DFT results

Crystal, Symmetry, Case, Theory, Result
(100)-oriented CdHg2STe2 surface, Imm2, 6.7 Å thick film, DFT (PBEsol), surface energy σ 0.25 J m⁻²
HfRh6Ge3P, P-6m2, "neutral Hf-on-Ge antisite, 33-atom cell", DFT (r2SCAN), average nearest-neighbor outward relaxation at the defect site 0.070 Å; greatest distance moved by any host atom 0.185 Å